| crystal | space group | theory | static permittivity | experimental value |
|---|---|---|---|---|
| Li2TiO3 (lithium metatitanate) | No. 44 | HSE06 | 43 | Li2TiO3 (rock salt structure): static permittivity = 22 (ceramic, microwave frequency) |
| NdBiO4 | C2/c | r²SCAN | 18 | - |
| CaO2 (calcium peroxide) | No. 15 | r²SCAN | 8 | - |
| KLaS2 | R-3m | r²SCAN | 12 | - |
| Na5Li4Ta3S12 | No. 121 | r²SCAN | 7 | - |
| Ga2O3 (gallium oxide) | No. 160 | r2SCAN+rVV10 | 19 | Ga2O3 (β, monoclinic, C2/m): static permittivity = 10 |
| KTa(BO3)2 | R-3 | HSE06 | 10 | - |
| hexagonal K2SiF6 | P63mc | r²SCAN | 6 | - |